Simulation summary

With DFT-LDA, we obtain for monoclinic Sr₄AlGaTe₈ (Pm) a mean density of states in a window of roughly ±0.4 eV centred on E_F of 0.093 states/eV per atom.
Calculations on orthorhombic BaMg (Pmma) with BEEF-vdW yield a mean density of states in a window of roughly ±0.4 eV centred on E_F of 1.010 states/eV per atom.
With hybrid DFT (HSE06), we obtain for a neutral H interstitial in orthorhombic ScAl₂ (Cmmm) (periodic cell with 72 atoms) a mean density of states in a window of roughly ±0.4 eV centred on E_F of 0.308 states/eV per atom.
Calculations on a neutral Zr-on-Pd antisite in tetragonal Zr₂RuPd (P4/mmm) (periodic cell with 32 atoms) with hybrid DFT (HSE06) yield a mean density of states in a window of roughly ±0.4 eV centred on E_F of 0.680 states/eV per atom.